Simulation summary

r2SCAN+D3(BJ) predicts that C16H2Br2F10N4 (space group P-1) (remark: doubtful) has a harmonic mean of the directional hole effective masses of 2.519 m_0.

GGA-PBEsol gives Mg2Mn2S3Se (space group C2/m) a harmonic mean of the directional hole effective masses of 0.588 m_0 and a maximum atom-resolved spin moment of 4.122 μB.

BEEF-vdW predicts that ruthenium tetroxide (RuO4) (space group C2/c) (ε_biax = -1% in the (001) plane) (remark: doubtful) has a harmonic mean of the directional hole effective masses of 5.385 m_0.

HISS gives CuV2O6 (space group P-1) (+2% uniaxial strain along [001]) (remark: doubtful) a harmonic mean of the directional hole effective masses of 2.867 m_0.

LAK predicts that Ge5Si2 (space group R3m) (at 1.5 GPa) has a harmonic mean of the directional hole effective masses of 0.142 m_0.

rVV10 gives C7H11NO5 (space group P-1) (uniaxially strained by +2% along [010]) (remark: doubtful) a harmonic mean of the directional hole effective masses of 8.206 m_0.

r²SCAN gives CsBe4As3 (space group P4/mmm) a harmonic mean of the directional hole effective masses of 0.282 m_0.

LDA predicts that MgHCl (space group P63/mmc) ((11-20) biaxial strain, ε∥ = +2.25%, ε⊥ = 0) has a harmonic mean of the directional hole effective masses of 0.737 m_0.